1. Pd<sub>2</sub>Pt<sub>3</sub>Zn<sub>2</sub> (C2/m): r2SCAN meta-GGA number of 4d electrons per palladium atom in filled states 9.4, occupied Pd 4d band centre relative to E<sub>F</sub> -2.87 eV, number of 5d electrons per platinum atom in filled states 9.1, occupied Pt 5d band centre relative to E<sub>F</sub> -3.11 eV, number of 3d electrons per zinc atom in filled states 10, occupied Zn 3d band centre relative to E<sub>F</sub> -7.27 eV
2. Pd3PtSi2 (Pmc21): r2SCAN meta-GGA number of 4d electrons per palladium atom in filled states 9.3, occupied Pd 4d band centre relative to E<sub>F</sub> -4.09 eV, number of 5d electrons per platinum atom in filled states 9.1, occupied Pt 5d band centre relative to E<sub>F</sub> -3.91 eV, number of 3p electrons per silicon atom in filled states 2.8, occupied Si 3p band centre relative to E<sub>F</sub> -4.94 eV
3. SrLaSeS (R3m): r²SCAN+rVV10 number of 5d electrons per lanthanum atom in filled states 2.1, number of 4f electrons per lanthanum atom in filled states 0.2, occupied La 4f band centre relative to E<sub>F</sub> -2.96 eV, number of 4p electrons per selenium atom in filled states 4.9, occupied Se 4p band centre relative to E<sub>F</sub> -4.14 eV, number of 3p electrons per sulfur atom in filled states 4.9
4. C<sub>16</sub>H<sub>13</sub>F<sub>6</sub>N<sub>5</sub>O (P1): r²SCAN+rVV10 number of 2p electrons per nitrogen atom in filled states 3.4, barycentre of the filled part of the N 2p band referenced to the valence band edge E<sub>v</sub> -4.65 eV, number of 2p electrons per fluorine atom in filled states 5.2, barycentre of the filled part of the F 2p band referenced to the valence band edge E<sub>v</sub> -6.13 eV
5. ThRh<sub>2</sub> (P6<sub>3</sub>/mmc): r2SCAN meta-GGA number of 6d electrons per thorium atom in filled states 2.6, occupied Th 6d band centre relative to E<sub>F</sub> -3.30 eV, number of 5f electrons per thorium atom in filled states 0.7, occupied Th 5f band centre relative to E<sub>F</sub> -2.52 eV, number of 4d electrons per rhodium atom in filled states 8.3, occupied Rh 4d band centre relative to E<sub>F</sub> -2.63 eV
6. La<sub>3</sub>MgIn<sub>12</sub> (P4/mmm): r2SCAN meta-GGA number of 5p electrons per indium atom in filled states 1.9, occupied In 5p band centre relative to E<sub>F</sub> -2.77 eV
7. CaAuBi<sub>2</sub> (P4/nmm): r²SCAN+rVV10 number of 5d electrons per gold atom in filled states 9.8, occupied Au 5d band centre relative to E<sub>F</sub> -4.68 eV, number of 6s electrons per bismuth atom in filled states 1.9, occupied Bi 6s band centre relative to E<sub>F</sub> -11.01 eV, number of 6p electrons per bismuth atom in filled states 3.7, occupied Bi 6p band centre relative to E<sub>F</sub> -2.69 eV
8. BaAgAuGeSe4 (C2): r²SCAN+rVV10 number of 4s electrons per germanium atom in filled states 1.3, barycentre of the filled part of the Ge 4s band referenced to the valence band edge E<sub>v</sub> -10.72 eV, number of 4p electrons per germanium atom in filled states 2.3, number of 4p electrons per selenium atom in filled states 4.7, barycentre of the filled part of the Se 4p band referenced to the valence band edge E<sub>v</sub> -3.62 eV
9. Ce3Rh4Si4 (Immm): r2SCAN meta-GGA number of 3p electrons per silicon atom in filled states 2.7, occupied Si 3p band centre relative to E<sub>F</sub> -3.20 eV
10. Ti<sub>2</sub>AlSn (P4/mmm): r2SCAN meta-GGA number of 3d electrons per titanium atom in filled states 3.0, occupied Ti 3d band centre relative to E<sub>F</sub> -1.50 eV, number of 3p electrons per aluminum atom in filled states 2.4, occupied Al 3p band centre relative to E<sub>F</sub> -3.55 eV, number of 5s electrons per tin atom in filled states 1.2, occupied Sn 5s band centre relative to E<sub>F</sub> -8.60 eV
11. RaPd(IO<sub>3</sub>)<sub>4</sub> (P1): r2SCAN meta-GGA number of 4d electrons per palladium atom in filled states 8.5, barycentre of the filled part of the Pd 4d band referenced to the valence band edge E<sub>v</sub> -1.19 eV, number of 5p electrons per iodine atom in filled states 2.2, barycentre of the filled part of the I 5p band referenced to the valence band edge E<sub>v</sub> -5.63 eV, number of 2p electrons per oxygen atom in filled states 4.9, barycentre of the filled part of the O 2p band referenced to the valence band edge E<sub>v</sub> -3.02 eV
12. Sr<sub>2</sub>InWO<sub>6</sub> (P2<sub>1</sub>/c): r²SCAN+U number of 2p electrons per oxygen atom in filled states 5.1, barycentre of the filled part of the O 2p band referenced to the valence band edge E<sub>v</sub> -4.26 eV
13. Y<sub>2</sub>RuRhGe<sub>2</sub> (Pmc2<sub>1</sub>): r2SCAN meta-GGA number of 4d electrons per yttrium atom in filled states 2.1, occupied Y 4d band centre relative to E<sub>F</sub> -2.39 eV, number of 4d electrons per ruthenium atom in filled states 7.5, occupied Ru 4d band centre relative to E<sub>F</sub> -2.16 eV, number of 4d electrons per rhodium atom in filled states 8.4, occupied Rh 4d band centre relative to E<sub>F</sub> -2.62 eV
14. ScAg<sub>2</sub>Au<sub>8</sub> (C2/m): r2SCAN meta-GGA number of 3d electrons per scandium atom in filled states 1.9, occupied Sc 3d band centre relative to E<sub>F</sub> -3.05 eV, number of 4d electrons per silver atom in filled states 9.9, occupied Ag 4d band centre relative to E<sub>F</sub> -4.57 eV, number of 5d electrons per gold atom in filled states 9.7, occupied Au 5d band centre relative to E<sub>F</sub> -4.54 eV
15. ZrIrZn<sub>2</sub> (Pmmn): r2SCAN meta-GGA number of 4d electrons per zirconium atom in filled states 3.5, occupied Zr 4d band centre relative to E<sub>F</sub> -2.59 eV, number of 5d electrons per iridium atom in filled states 8.2, occupied Ir 5d band centre relative to E<sub>F</sub> -2.82 eV, number of 3d electrons per zinc atom in filled states 9.9, occupied Zn 3d band centre relative to E<sub>F</sub> -7.48 eV
16. Sc<sub>2</sub>BiO (P4/nmm): r2SCAN meta-GGA number of 2p electrons per oxygen atom in filled states 5.0, occupied O 2p band centre relative to E<sub>F</sub> -6.72 eV
17. Sr<sub>2</sub>Ga<sub>3</sub>Al<sub>5</sub> (Ibam): r2SCAN meta-GGA number of 4s electrons per gallium atom in filled states 1.1, occupied Ga 4s band centre relative to E<sub>F</sub> -6.92 eV, number of 4p electrons per gallium atom in filled states 2.5, occupied Ga 4p band centre relative to E<sub>F</sub> -3.18 eV, number of 3p electrons per aluminum atom in filled states 2.2, occupied Al 3p band centre relative to E<sub>F</sub> -3.50 eV
18. Y<sub>3</sub>InTe (P2<sub>1</sub>/m): r²SCAN+rVV10 number of 4d electrons per yttrium atom in filled states 2.1, occupied Y 4d band centre relative to E<sub>F</sub> -1.86 eV, number of 5s electrons per indium atom in filled states 1.2, occupied In 5s band centre relative to E<sub>F</sub> -5.60 eV, number of 5p electrons per indium atom in filled states 2.6, occupied In 5p band centre relative to E<sub>F</sub> -1.48 eV
19. La<sub>6</sub>P<sub>2</sub>NTe<sub>3</sub> (C2/m): r²SCAN+rVV10 number of 2p electrons per nitrogen atom in filled states 4.0, occupied N 2p band centre relative to E<sub>F</sub> -2.68 eV, number of 5s electrons per tellurium atom in filled states 1.6, occupied Te 5s band centre relative to E<sub>F</sub> -11.66 eV, number of 5p electrons per tellurium atom in filled states 4.4, occupied Te 5p band centre relative to E<sub>F</sub> -3.35 eV
20. BaCuVS<sub>3</sub> (Cmcm): r2SCAN meta-GGA number of 5p electrons per barium atom in filled states 6.0, occupied Ba 5p band centre relative to E<sub>F</sub> -13.17 eV, number of 3d electrons per copper atom in filled states 9.6, occupied Cu 3d band centre relative to E<sub>F</sub> -2.61 eV, number of 3d electrons per vanadium atom in filled states 3.6, occupied V 3d band centre relative to E<sub>F</sub> -1.96 eV
21. K<sub>4</sub>Na<sub>2</sub>SbAs (P-6m2): r²SCAN+rVV10 number of 3p electrons per potassium atom in filled states 6.0, barycentre of the filled part of the K 3p band referenced to the valence band edge E<sub>v</sub> -14.75 eV, number of 5s electrons per antimony atom in filled states 1.7, barycentre of the filled part of the Sb 5s band referenced to the valence band edge E<sub>v</sub> -7.51 eV, number of 5p electrons per antimony atom in filled states 4.8, barycentre of the filled part of the Sb 5p band referenced to the valence band edge E<sub>v</sub> -0.60 eV
22. C8H12CuN4O6V2 (P21/c): r²SCAN+rVV10 number of 2p electrons per oxygen atom in filled states 4.8, barycentre of the filled part of the O 2p band referenced to the valence band edge E<sub>v</sub> -3.12 eV, number of 2p electrons per nitrogen atom in filled states 3.3, barycentre of the filled part of the N 2p band referenced to the valence band edge E<sub>v</sub> -5.19 eV, number of 1s electrons per hydrogen atom in filled states 0.7, barycentre of the filled part of the H 1s band referenced to the valence band edge E<sub>v</sub> -6.14 eV
23. CsPuSnTe3 (P21/m): r²SCAN+rVV10 number of 5p electrons per cesium atom in filled states 6.0, barycentre of the filled part of the Cs 5p band referenced to the valence band edge E<sub>v</sub> -8.99 eV, number of 6d electrons per plutonium atom in filled states 2.1, number of 5f electrons per plutonium atom in filled states 5.3, barycentre of the filled part of the Pu 5f band referenced to the valence band edge E<sub>v</sub> -0.78 eV, number of 5s electrons per tin atom in filled states 1.7
24. PtInGa (Pnma): r2SCAN meta-GGA number of 4s electrons per gallium atom in filled states 1.2, occupied Ga 4s band centre relative to E<sub>F</sub> -6.53 eV, number of 4p electrons per gallium atom in filled states 2.0, occupied Ga 4p band centre relative to E<sub>F</sub> -3.73 eV
25. Hf<sub>5</sub>AlSn<sub>2</sub> (I4/mcm): r2SCAN meta-GGA number of 5d electrons per hafnium atom in filled states 3.1, occupied Hf 5d band centre relative to E<sub>F</sub> -1.65 eV, number of 3p electrons per aluminum atom in filled states 2.4, occupied Al 3p band centre relative to E<sub>F</sub> -2.51 eV, number of 5s electrons per tin atom in filled states 1.2, occupied Sn 5s band centre relative to E<sub>F</sub> -8.08 eV
26. Y<sub>4</sub>ZnSeS<sub>2</sub> (P2/m): r2SCAN meta-GGA number of 4d electrons per yttrium atom in filled states 2.3, occupied Y 4d band centre relative to E<sub>F</sub> -2.86 eV, number of 3d electrons per zinc atom in filled states 9.9, occupied Zn 3d band centre relative to E<sub>F</sub> -7.24 eV, number of 4p electrons per selenium atom in filled states 4.6, occupied Se 4p band centre relative to E<sub>F</sub> -4.70 eV
27. SrZn<sub>2</sub>GaGe (Imm2): r2SCAN meta-GGA number of 3d electrons per zinc atom in filled states 10, occupied Zn 3d band centre relative to E<sub>F</sub> -7.64 eV, number of 4s electrons per gallium atom in filled states 1.4, occupied Ga 4s band centre relative to E<sub>F</sub> -6.42 eV, number of 4p electrons per gallium atom in filled states 2.8, occupied Ga 4p band centre relative to E<sub>F</sub> -3.43 eV
28. Ni<sub>2</sub>GeF<sub>8</sub> (C2/m): r²SCAN+U number of 2p electrons per fluorine atom in filled states 5.6, barycentre of the filled part of the F 2p band referenced to the valence band edge E<sub>v</sub> -2.80 eV
29. Na<sub>3</sub>Bi<sub>2</sub>SbS<sub>6</sub> (C2/m): r2SCAN meta-GGA number of 3p electrons per sulfur atom in filled states 4.9, barycentre of the filled part of the S 3p band referenced to the valence band edge E<sub>v</sub> -2.34 eV
30. RbNaThBr<sub>6</sub> (P-31c): r²SCAN+rVV10 number of 4p electrons per rubidium atom in filled states 6.0, barycentre of the filled part of the Rb 4p band referenced to the valence band edge E<sub>v</sub> -8.66 eV, number of 6d electrons per thorium atom in filled states 2.1, number of 5f electrons per thorium atom in filled states 0.6, barycentre of the filled part of the Th 5f band referenced to the valence band edge E<sub>v</sub> -0.52 eV, number of 4p electrons per bromine atom in filled states 5.5
31. Pd<sub>3</sub>Pt<sub>2</sub>Sb<sub>2</sub> (C2/m): r2SCAN meta-GGA number of 5p electrons per antimony atom in filled states 3.2, occupied Sb 5p band centre relative to E<sub>F</sub> -4.81 eV
32. NiHfON (P21/m): r2SCAN meta-GGA number of 2p electrons per nitrogen atom in filled states 4.2, occupied N 2p band centre relative to E<sub>F</sub> -4.14 eV